1. Cu2Al3 in P-3m1, interstitial N next to a vacancy of Al, vacancy on the 2d Al site, in a hole beside the vacant site: LAK + defect scattering theory (remark: not checked against measurements; only metastable, as the same atoms are lower as a pair) average residual resistivity per at.% over crystal directions, dilute limit 37.9 μΩ cm per at.%
2. Al6Re in Cmcm, interstitial C next to a vacancy of Re: RPBE + defect scattering theory (remark: not checked against measurements; only the initial slope, as a whole at.% may add far less; a host atom left its site as it relaxed; may depend on the cell's size) average residual resistivity per at.% over crystal directions, dilute limit 189 μΩ cm per at.%